DFT results

crystal, space group, case, theory, remark, result, experimental value
BeAg2SnS4, I-42m, -, PBEsol, -, single-crystal elastic constant C33 105.0 GPa; single-crystal elastic constant C44 28.57 GPa; ν (Hill average) 0.356; polycrystalline P-wave velocity 4.572 km s⁻¹; v_t (polycrystal) 2.160 km s⁻¹; θ_D from the mean sound velocity 264.4 K, -
K2SBr3Cl3, Fmm2, -, PBEsol, -, median photon energy of the optical transitions 3.703 eV, -
A-La2O3, -, +2% strain applied along the [11-20] axis, BLYP, -, calculated electronic band gap 3.91 eV, unstrained La2O3 (P-3m1): band gap = 6.0 eV
monoclinic FeCoNi4, C2/m, -, MACE-MPA-0 (machine-learned potential), without LO-TO splitting, maximum zone-center phonon frequency (no LO-TO splitting) 248 1/cm, -
tetragonal Au5Cu3, I4mm, -, HSE03, -, calculated electronic band gap 0.00 eV, -
tetragonal SrRh2Si2, I4/mmm, -, HSE06, -, cell volume per atom 17.8 Å³/atom, -
monoclinic CrAsSe4, C2/m, 120° spin-spiral state, rev-vdW-DF2, -, largest atomic spin magnetic moment 2.291 Bohr magnetons; E − E(FM start) 104.4 meV per Cr atom, -
Au6Sn5, C2/c, -0.75% biaxial strain in the (001) plane, PET-OMat-S (machine-learned potential), -, total energy per atom referenced to zero strain 0.409 meV per atom; ⟨σ_∥⟩ (tension positive) -0.355 GPa, -
rhombohedral KYIn2Cl6, R3, -, DD-RSH-CAM, "doubtful: the step to a band edge, which was taken from another method's bands, may not hold here", calculated electronic band gap 5.82 eV, -
rhombohedral AgAu3Al4O8, R-3m, -, r2SCAN, -, θ_D from the mean sound velocity 442.7 K, -
tetragonal Rh2CoSi, I4/mmm, -, LDA, -, K_0 266 GPa, -
rhombohedral MgGd3O, R-3m, -, r2SCAN, -, θ_D from the mean sound velocity 275.8 K, -